Compound, Case, Method, Result
monoclinic hafnium oxide, "complex formed by Lu on the Hf site and S on the O site (Lu(Hf)–S(O)), charge +1, on the O site with 3 Hf at 2.04 to 2.14 Å, atom: S with 1 O at 1.72 Å, 3 Hf at 2.51 to 2.67 Å and 1 Lu at 2.69 Å, part of the defect", DFT (r2SCAN), S Bader charge q (ground state) -0.15 e
2H-molybdenum disulfide, "complex formed by O on the S site and Ta on the Mo site (O(S)–Ta(Mo)), polytype 2H, measured unit-cell dimensions, charge q = -1", DFT (r2SCAN), "Bader charge of one S atom 2.4 Å from the defect center -0.71 e; Mo Bader charge (mean of 2 atoms, 2.4 Å from defect centre) 1.35 e; S Bader charge (mean of 2 atoms, 2.7 Å from defect centre) -0.73 e; S Bader charge (mean of 2 atoms, 3.2 Å from defect centre) -0.73 e; Mo Bader charge (mean of 2 atoms, 3.4 Å from defect centre) 1.23 e; S Bader charge (mean of 2 atoms, 3.4 Å from defect centre) -0.65 e"